formula, system, functional, remark, mean polar displacement of Ti along a [Å], mean polar displacement of Ti along b [Å], mean polar displacement of Ti along c [Å]
Zr-doped SrTiO3 perovskite (1 Zr replacing Ti per 4 f.u.), "(110)-oriented film under +2% biaxial strain, space group P1, pseudocubic setting with a ≤ b", DFT (LDA), not checked against measurements; for one orientation of the dopants; omits the quantum motion that keeps real SrTiO3 non-polar; includes local shifts around the defects, 0.039, 0.053, 0.099
perovskite phase of SrTiO3, "(001) film, -1% epitaxial strain, I4cm structure, pseudocubic cell with a ≤ b", DFT (LDA), not checked against measurements; functionals disagree on how polar it is; omits the quantum motion that keeps real SrTiO3 non-polar, 0.000, 0.000, 0.027